First-principles data

1. CoAg3 intermetallic (Pm-3m): MACE-MPA-0 (machine-learned potential) isotropic shear modulus μ (Hill approximation) 35.53 GPa, VRH Young's modulus 95.31 GPa, maximum zone-centre vibrational frequency of the computational cell 165.3 cm⁻¹, enthalpy of mixing ΔH_mix with respect to pure Fm-3m silver and Fm-3m cobalt 347.4 meV atom⁻¹, polycrystalline Poisson's ratio ν (Hill average) 0.341, longitudinal acoustic velocity (polycrystalline average) 3.913 km s⁻¹
2. CsKPdBr4 (cesium potassium palladium bromide) (Pmmm): DFT-r2SCAN isotropic shear modulus μ (Hill approximation) 6.17 GPa, VRH Young's modulus 15.65 GPa, maximum zone-centre vibrational frequency of the computational cell 244.0 cm⁻¹, K2PdBr4–Cs2PdBr4 mixing energy (P4/mmm endmembers as reference) 5.212 meV atom⁻¹
3. AgTe2Se (I4/mmm): PET-OMAD-S (machine-learned potential) isotropic shear modulus μ (Hill approximation) 21.51 GPa, VRH Young's modulus 57.88 GPa, maximum zone-centre vibrational frequency of the computational cell 146.7 cm⁻¹, polycrystalline Poisson's ratio ν (Hill average) 0.345, longitudinal acoustic velocity (polycrystalline average) 3.523 km s⁻¹, polycrystalline transverse sound velocity 1.712 km s⁻¹
4. MoCrC2 (molybdenum chromium carbide) (P-3m1): SevenNet-0 (machine-learned potential) isotropic shear modulus μ (Hill approximation) 90.65 GPa, VRH Young's modulus 243.4 GPa, elastic tensor component C11 310.7 GPa, elastic tensor component C12 193.3 GPa, elastic tensor component C13 202.8 GPa, elastic tensor component C33 598.2 GPa
5. Cd12Se9TeS2 (Cm): PET-OMat-S (machine-learned potential) isotropic shear modulus μ (Hill approximation) 15.43 GPa, VRH Young's modulus 41.54 GPa, maximum zone-centre vibrational frequency of the computational cell 254.4 cm⁻¹, Cd4Se3Te–Cd4Se3S mixing energy (Cm endmembers as reference) -2.031 meV atom⁻¹, polycrystalline Poisson's ratio ν (Hill average) 0.346, longitudinal acoustic velocity (polycrystalline average) 3.535 km s⁻¹
6. delafossite AuAlO2 (R-3m): MACE-MPA-0 (machine-learned potential) isotropic shear modulus μ (Hill approximation) 72.19 GPa, VRH Young's modulus 189.2 GPa, elastic tensor component C11 271.4 GPa, elastic tensor component C12 103.7 GPa, elastic tensor component C13 86.13 GPa, elastic tensor component C33 419.9 GPa
7. Zr4CN3 (Pm-3m): MACE-MPA-0 (machine-learned potential) isotropic shear modulus μ (Hill approximation) 156.9 GPa, VRH Young's modulus 388.2 GPa, ZrN–ZrC mixing energy (Fm-3m endmembers as reference) -54.84 meV atom⁻¹
8. Ag4CuAl5 intermetallic (P-6m2): PET-OMat-S (machine-learned potential) isotropic shear modulus μ (Hill approximation) 34.43 GPa, VRH Young's modulus 92.12 GPa, elastic tensor component C11 133.1 GPa, elastic tensor component C12 70.61 GPa, elastic tensor component C13 69.76 GPa, elastic tensor component C33 171.2 GPa
9. Al2PN (P-4m2): DFT-PBEsol isotropic shear modulus μ (Hill approximation) 59.65 GPa, VRH Young's modulus 154.3 GPa, AlN–AlP mixing energy (F-43m endmembers as reference) 276.1 meV atom⁻¹, polycrystalline Poisson's ratio ν (Hill average) 0.294, longitudinal acoustic velocity (polycrystalline average) 8.564 km s⁻¹, polycrystalline transverse sound velocity 4.630 km s⁻¹
10. InGa3Sb4 (P-43m): PET-OMat-S (machine-learned potential) isotropic shear modulus μ (Hill approximation) 24.74 GPa, VRH Young's modulus 62.14 GPa, elastic tensor component C11 64.83 GPa, elastic tensor component C12 31.18 GPa, elastic tensor component C44 32.04 GPa, maximum zone-centre vibrational frequency of the computational cell 200.1 cm⁻¹
11. PdAu4 intermetallic (C2/m): EAM (force field) isotropic shear modulus μ (Hill approximation) 31.80 GPa, VRH Young's modulus 89.86 GPa
12. BaCaZr2O6 (barium calcium zirconium oxide) (Fm-3m): rigid-ion Morse (force field) isotropic shear modulus μ (Hill approximation) 102.1 GPa, VRH Young's modulus 258.2 GPa, maximum zone-centre vibrational frequency of the computational cell 977.1 cm⁻¹, polycrystalline Poisson's ratio ν (Hill average) 0.264, longitudinal acoustic velocity (polycrystalline average) 7.793 km s⁻¹, polycrystalline transverse sound velocity 4.410 km s⁻¹
13. Ti3Ni3Cd2Si (titanium nickel cadmium silicide) (Amm2): MACE-MPA-0 (machine-learned potential) isotropic shear modulus μ (Hill approximation) 36.98 GPa, VRH Young's modulus 100.5 GPa, maximum zone-centre vibrational frequency of the computational cell 350.3 cm⁻¹
14. MgHgSeTe (R3m): DFT-PBEsol isotropic shear modulus μ (Hill approximation) 13.55 GPa, VRH Young's modulus 36.71 GPa, elastic tensor component C11 68.98 GPa, elastic tensor component C12 35.66 GPa
15. Ni2CdO4 (nickel cadmium oxide) (I4_1/a): PET-OMat-S (machine-learned potential) isotropic shear modulus μ (Hill approximation) 38.96 GPa, VRH Young's modulus 106.1 GPa, elastic tensor component C11 192.2 GPa, elastic tensor component C12 81.76 GPa, elastic tensor component C13 114.8 GPa, elastic tensor component C33 149.4 GPa
16. Mg2Ti3SnO10 (Cm): SevenNet-l3i5 (machine-learned potential) isotropic shear modulus μ (Hill approximation) 62.50 GPa, VRH Young's modulus 164.7 GPa, maximum zone-centre vibrational frequency of the computational cell 743.2 cm⁻¹, MgTi2O5–MgSn2O5 mixing energy (Cmcm endmembers as reference) 21.82 meV atom⁻¹, polycrystalline Poisson's ratio ν (Hill average) 0.317, longitudinal acoustic velocity (polycrystalline average) 7.621 km s⁻¹
17. BaSrHf2O6 (barium strontium hafnium oxide) (Fm-3m): MACE-MPA-0 (machine-learned potential) isotropic shear modulus μ (Hill approximation) 98.65 GPa, VRH Young's modulus 246.1 GPa, maximum zone-centre vibrational frequency of the computational cell 794.1 cm⁻¹, polycrystalline Poisson's ratio ν (Hill average) 0.247, longitudinal acoustic velocity (polycrystalline average) 6.158 km s⁻¹, polycrystalline transverse sound velocity 3.569 km s⁻¹
18. W2Se3Te (P21/m): PET-MAD-S 1.6+D3(BJ) (machine-learned potential) isotropic shear modulus μ (Hill approximation) 28.08 GPa, VRH Young's modulus 68.99 GPa, polycrystalline Poisson's ratio ν (Hill average) 0.229
19. AgPt intermetallic (P4/mmm): EAM (force field) isotropic shear modulus μ (Hill approximation) 53.27 GPa, VRH Young's modulus 146.3 GPa, polycrystalline Poisson's ratio ν (Hill average) 0.373, longitudinal acoustic velocity (polycrystalline average) 4.003 km s⁻¹, polycrystalline transverse sound velocity 1.801 km s⁻¹, Debye characteristic temperature from elastic data 243.5 K
20. ZrTiGe2Si2 (F222): PET-OMat-S (machine-learned potential) isotropic shear modulus μ (Hill approximation) 81.71 GPa, VRH Young's modulus 198.6 GPa
21. Fe6Ni2AsP3 (Pm): MACE-MPA-0 (machine-learned potential) isotropic shear modulus μ (Hill approximation) 57.58 GPa, VRH Young's modulus 151.9 GPa, maximum zone-centre vibrational frequency of the computational cell 373.5 cm⁻¹, Fe3NiP2–Fe3NiAs2 mixing energy (Pmn21 endmembers as reference) 15.00 meV atom⁻¹, polycrystalline Poisson's ratio ν (Hill average) 0.319, longitudinal acoustic velocity (polycrystalline average) 5.334 km s⁻¹
22. manganese (Fm-3m): MEAM (force field) isotropic shear modulus μ (Hill approximation) 39.65 GPa, VRH Young's modulus 108.5 GPa, elastic tensor component C11 162.6 GPa, elastic tensor component C12 123.2 GPa, elastic tensor component C44 63.07 GPa, polycrystalline Poisson's ratio ν (Hill average) 0.367 [observed: Mn (I-43m): Young's modulus = 208 GPa, Poisson's ratio = 0.24 (polycrystal, derived from measured elastic moduli); Mn (α, I-43m): shear modulus = 79.5 GPa]
23. SnSi5Ge5C (Pm): PET-MAD-S 1.6 (machine-learned potential) isotropic shear modulus μ (Hill approximation) 47.38 GPa, VRH Young's modulus 118.9 GPa, maximum zone-centre vibrational frequency of the computational cell 707.9 cm⁻¹, SnSi5Ge6–SnSi5C6 mixing energy (Pm endmembers as reference) 184.2 meV atom⁻¹, polycrystalline Poisson's ratio ν (Hill average) 0.255, hardness (Vickers, empirical estimate) 7.154 GPa
24. HfSn2GeO8 (Imm2): DFT-PBE isotropic shear modulus μ (Hill approximation) 92.33 GPa, VRH Young's modulus 237.7 GPa, polycrystalline Poisson's ratio ν (Hill average) 0.287
25. Bi4O4IBr3 (Pm): SevenNet-0 (machine-learned potential) isotropic shear modulus μ (Hill approximation) 8.78 GPa, VRH Young's modulus 22.89 GPa, maximum zone-centre vibrational frequency of the computational cell 477.4 cm⁻¹, polycrystalline Poisson's ratio ν (Hill average) 0.303, longitudinal acoustic velocity (polycrystalline average) 2.066 km s⁻¹, polycrystalline transverse sound velocity 1.098 km s⁻¹
26. SnGeSSe (Pmn21): DFT (LDA) isotropic shear modulus μ (Hill approximation) 25.09 GPa, VRH Young's modulus 62.38 GPa, polycrystalline Poisson's ratio ν (Hill average) 0.243
27. Cd2HgSTe2 (Imm2): DFT (LDA) isotropic shear modulus μ (Hill approximation) 14.84 GPa, VRH Young's modulus 40.56 GPa, polycrystalline Poisson's ratio ν (Hill average) 0.366, longitudinal acoustic velocity (polycrystalline average) 3.293 km s⁻¹, polycrystalline transverse sound velocity 1.512 km s⁻¹, Debye characteristic temperature from elastic data 162.6 K
28. Hf4ZrS10 (C2/m): SevenNet-0+D3(BJ) (machine-learned potential) isotropic shear modulus μ (Hill approximation) 24.97 GPa, VRH Young's modulus 63.29 GPa, polycrystalline Poisson's ratio ν (Hill average) 0.267
29. Cd2SiGeO6 (R-3): MACE-MPA-0 (machine-learned potential) isotropic shear modulus μ (Hill approximation) 97.93 GPa, VRH Young's modulus 252.9 GPa, maximum zone-centre vibrational frequency of the computational cell 733.6 cm⁻¹, polycrystalline Poisson's ratio ν (Hill average) 0.291, longitudinal acoustic velocity (polycrystalline average) 6.936 km s⁻¹, polycrystalline transverse sound velocity 3.764 km s⁻¹
30. TaPbSeS (P31m): PET-OMat-S (machine-learned potential) isotropic shear modulus μ (Hill approximation) 21.07 GPa, VRH Young's modulus 56.52 GPa, maximum zone-centre vibrational frequency of the computational cell 368.4 cm⁻¹, TaPbSe2–TaPbS2 mixing energy (P-6m2 endmembers as reference) -0.522 meV atom⁻¹
31. CdZnSb3I (Cc): DFT (LDA) isotropic shear modulus μ (Hill approximation) 18.05 GPa, VRH Young's modulus 45.94 GPa, polycrystalline Poisson's ratio ν (Hill average) 0.273, longitudinal acoustic velocity (polycrystalline average) 3.032 km s⁻¹, polycrystalline transverse sound velocity 1.695 km s⁻¹
32. MgCdZn4O6 (P3): MACE-MPA-0 (machine-learned potential) isotropic shear modulus μ (Hill approximation) 33.90 GPa, VRH Young's modulus 92.60 GPa, maximum zone-centre vibrational frequency of the computational cell 528.6 cm⁻¹, MgZn2O3–CdZn2O3 mixing energy (P31m endmembers as reference) -4.175 meV atom⁻¹